{"formula": "subsurface O_i in CuAl2(001) (θ phase, Al termination)", "case": "adsorbate density 5.5 O nm⁻² (4/cell), lowest-energy subsurface position of the weakest-bound atom for depths down to 2.15 Å, remaining adsorbates on the surface", "xc": "rev-vdW-DF2", "remark": "this method missed its lab check on pure metals", "energy relative to O on the surface [eV]": 0.81}